Simulation summary

non-crystalline InGaZnO4, Ga atom (bonded to 4 O; 3.99 Å from the defect) (the lower in coupling of 2 such) at an O vacancy (charge 0; the missing O was bonded to 1 In, 1 Ga and 2 Zn; nearest metals Ga at 1.8 Å, In at 2.3 Å, Zn at 2.5 Å, Zn at 2.5 Å and Zn at 3.2 Å) / LAK on r2SCAN geometries (remark: such values missed their lab check; a learned potential made the glass) / ⁷¹Ga quadrupolar coupling constant C_Q 7.9 MHz